{"formula": "dissociation (CH3)3CNH2* → (CH3)3CNH* + H* on the Mo(110) surface precovered with 1.1 toluene molecules per nm²", "case": "A = 1.75 nm²", "xc": "optB88-vdW//rev-vdW-DF2", "remark": "the same calculation in rev-vdW-DF2 missed its lab check on clean surfaces' barriers; any barrier to entering the layer is left out", "apparent activation energy relative to the gas-phase reactant [eV]": -0.59}